Calculated properties

| crystal | symmetry | system | theory | remark | result |
|---|---|---|---|---|---|
| alpha-Al2O3 | R-3c | C on O's site, net spin 0 μB at charge +4 and 1 μB at charge +3 | HISS | it has rearranged away from the named sites; the same atoms are lower as another defect; an unsure charge correction; such values missed their lab check | classical (Franck-Condon) emission energy for radiative electron capture at charge +4 5.33 eV; vertical optical transition energy for electron ionization at q = +3 9.25 eV; vertical emission energy for radiative hole capture at charge state +3 0.19 eV; vertical optical ionization energy, hole to the valence band, initial charge state +4 4.12 eV |
| monoclinic hafnia | P2₁/c | pair made of substitutional N on the O site and substitutional N on the O site, O sites with 3 Hf ligands, mean bond length 2.08 Å, and 3 Hf ligands, mean bond length 2.08 Å, net spin moment 1 μB when the charge is +3 and 2 μB when it is +2, metastable geometry at charge +3 | DD-r2SCAN | it has rearranged away from the named sites; the spin is unsure; such values missed their lab check | classical (Franck-Condon) emission energy for radiative electron capture at charge +3 2.90 eV; vertical optical transition energy for electron ionization at q = +2 5.70 eV |
| indium(III) phosphide | - | P-on-In antisite defect, total magnetization (μB): 0 for q = +2, 1 for q = +1 | r²SCAN | such energies were too low in their lab check | classical (Franck-Condon) emission energy for radiative electron capture at charge +2 0.10 eV; vertical optical transition energy for electron ionization at q = +1 0.77 eV; vertical emission energy for radiative hole capture at charge state +1 0.26 eV; vertical optical ionization energy, hole to the valence band, initial charge state +2 0.93 eV |
| monoclinic gallium(III) oxide | - | pair made of a Ga vacancy and substitutional Ca on the Ga site, on Ga bonded to 4 O at 1.84 Å on average and Ga bonded to 6 O at 2.00 Å on average, magnetization 1 μB per cell at charge -1 and 0 μB per cell at charge -2 | DD-r2SCAN | one charge is never the lowest (negative U); such values missed their lab check | classical (Franck-Condon) emission energy for radiative electron capture at charge -1 0.55 eV; vertical optical transition energy for electron ionization at q = -2 4.11 eV |
| α-quartz SiO2 | P3221 | C on O's site next to P on Si's site, net spin 0 μB at charge +3 and 1 μB at charge +2 | DD-r2SCAN | one charge is never the lowest (negative U); the pair isn't bound at some charges; an unsure charge correction; such values missed their lab check | classical (Franck-Condon) emission energy for radiative electron capture at charge +3 4.67 eV; vertical optical transition energy for electron ionization at q = +2 9.75 eV; vertical emission energy for radiative hole capture at charge state +2 0.83 eV; vertical optical ionization energy, hole to the valence band, initial charge state +3 5.91 eV |
| rutile (titania) | - | substitutional Au on the Ti site, total magnetization (μB): 0 for q = -1, 1 for q = -2 | DD-r2SCAN | depends on the cell's size; the host also self-traps holes; a lower state was found; such values missed their lab check | vertical emission energy for radiative hole capture at charge state -2 1.23 eV; vertical optical ionization energy, hole to the valence band, initial charge state -1 3.25 eV |
| β-silicon nitride | - | pair made of a N vacancy and substitutional C on the Si site, N site surrounded by 3 Si atoms averaging 1.73 Å away, m_tot(q = +1) = 0 μB, m_tot(q = 0) = 1 μB | r²SCAN | such energies were too low in their lab check | classical (Franck-Condon) emission energy for radiative electron capture at charge +1 1.70 eV; vertical optical transition energy for electron ionization at q = 0 3.68 eV; vertical emission energy for radiative hole capture at charge state 0 1.31 eV; vertical optical ionization energy, hole to the valence band, initial charge state +1 3.29 eV |
| β-silicon carbide | - | substitutional Ag on the Si site, total magnetization (μB): 2 for q = +1, 3 for q = 0 | HSE | such energies were too low in their lab check | classical (Franck-Condon) emission energy for radiative electron capture at charge +1 1.63 eV; vertical optical transition energy for electron ionization at q = 0 2.03 eV; vertical emission energy for radiative hole capture at charge state 0 0.20 eV; vertical optical ionization energy, hole to the valence band, initial charge state +1 0.59 eV |
| zinc(II) oxide | - | pair made of interstitial H and substitutional F on the O site, total magnetization (μB): 1 for q = +1, 0 for q = 0 | r²SCAN | one charge is never the lowest (negative U); the pair isn't bound at some charges; such energies were too low in their lab check | classical (Franck-Condon) emission energy for radiative electron capture at charge +1 0.13 eV; vertical optical ionization energy, hole to the valence band, initial charge state +1 1.13 eV |
| rutile germania | P4₂/mnm | substitutional Ru on the Ge site, total magnetization (μB): 3 for q = +1, 2 for q = 0 | HSE | such energies were too low in their lab check | classical (Franck-Condon) emission energy for radiative electron capture at charge +1 2.16 eV; vertical optical transition energy for electron ionization at q = 0 3.59 eV; vertical emission energy for radiative hole capture at charge state 0 0.18 eV; vertical optical ionization energy, hole to the valence band, initial charge state +1 1.61 eV |
| bixbyite indium(III) oxide | - | substitutional Ir on the In site, In site surrounded by 6 O atoms averaging 2.18 Å away, m_tot(q = +3) = 3 μB, m_tot(q = +2) = 2 μB | HSE | such energies were too low in their lab check | classical (Franck-Condon) emission energy for radiative electron capture at charge +3 1.57 eV |
| gallium(III) arsenide | - | pair made of a Ga vacancy and substitutional Te on the As site, total magnetization (μB): 2 for q = 0, 1 for q = -1 | r²SCAN | depends on the cell's size; such energies were too low in their lab check | classical (Franck-Condon) emission energy for radiative electron capture at charge 0 0.67 eV; vertical optical transition energy for electron ionization at q = -1 0.84 eV; vertical emission energy for radiative hole capture at charge state -1 0.12 eV; vertical optical ionization energy, hole to the valence band, initial charge state 0 0.29 eV |
| cassiterite (stannic oxide) | - | substitutional Os on the Sn site, M_tot = 2 μ_B at q = +2, M_tot = 3 μ_B at q = +1, metastable state at q = +2 | HISS | such values missed their lab check | classical (Franck-Condon) emission energy for radiative electron capture at charge +2 2.04 eV; vertical optical transition energy for electron ionization at q = +1 3.98 eV; vertical emission energy for radiative hole capture at charge state +1 0.07 eV; vertical optical ionization energy, hole to the valence band, initial charge state +2 2.01 eV |
| HZO | Pc | pair made of interstitial H and an O vacancy, at an O site coordinated by 1 Hf and 2 Zr (mean distance 2.11 Å), magnetic moment 0 μB in charge state +1 and 1 μB in charge state 0 | DD-r2SCAN | one charge is never the lowest (negative U); the host also self-traps holes; such values missed their lab check | vertical emission energy for radiative hole capture at charge state 0 4.37 eV; vertical optical ionization energy, hole to the valence band, initial charge state +1 6.17 eV |
| monoclinic zirconium dioxide | - | substitutional Sb on the Zr site, total magnetization (μB): 1 for q = 0, 0 for q = -1 | HSE | one charge is never the lowest (negative U); such energies were too low in their lab check | classical (Franck-Condon) emission energy for radiative electron capture at charge 0 1.32 eV; vertical optical transition energy for electron ionization at q = -1 3.61 eV |
| InGaZnO4 | P2/m | N on O's site next to Si on Ga's site, with its cations ordered, on the O site with 2 Ga + 2 Zn neighbours at a mean 2.03 Å, net spin 1 μB at charge +1 and 0 μB at charge 0 | DD-r2SCAN | such values missed their lab check | classical (Franck-Condon) emission energy for radiative electron capture at charge +1 0.55 eV; vertical optical transition energy for electron ionization at q = 0 3.13 eV; vertical emission energy for radiative hole capture at charge state 0 0.95 eV; vertical optical ionization energy, hole to the valence band, initial charge state +1 3.53 eV |